DFT results

Calculations on orthorhombic HfCrP in No. 62 with r²SCAN yield a DOS within ~0.4 eV of EF of 0.673 states/eV per atom, a spin polarization around the Fermi energy of 35.37 % and a maximum site-projected spin moment of 1.528 Bohr magnetons.
With HSE06, we obtain for monoclinic Ti3MoCo2Si2Ge in No. 6 a DOS within ~0.4 eV of EF of 0.355 states/eV per atom.
With r²SCAN, we obtain for the Ru(Fe) defect (6-fold site) in tetragonal Fe3O4 in No. 141 (1 of 12 replaced) a substitution energy of 1.37 eV.
Calculations on monoclinic MnPd3Pt2 in No. 5 with LDA (VWN) (remark: not the ground state) yield a magnetic moment per atom of 0.75 μB/atom.